Simulation summary

| Formula | System | Method | Remark | Potential energy referenced to the undisturbed surface and a distant projectile [eV] |
|---|---|---|---|---|
| hydrogen-terminated silicon (111) surface with one H on each topmost atom | one impact of a neutral 50 eV Ar atom, normal incidence, aim point 0.1 Å from the highest-lying Si, line–atom distances 0.10 Å (H, 1.5 Å above top) and 0.10 Å (Si, at top), 0 K slab, at the peak of the force on the projectile | r²SCAN+rVV10 on r²SCAN geometries | not checked against measurements; one trajectory, not a mean | 12.71 |